crystal, symmetry, system, functional, remark, substitution energy [eV]
Ag4Al5, P-1, "Li dopant on an Ag site (Li_{Ag}) (site 1 of 2), 1 in 16", DFT (LDA), doubtful: it includes the strain energy of another functional's geometry, -0.36
La2Mn3RhP4, P-4m2, "Cu dopant on a Mn site (Cu_{Mn}) (site 3 of 3), 1 in 9", r2SCAN+rVV10, "doubtful: the cells may be in different spin or electronic states, so their differences needn't come from the stated change", -2.03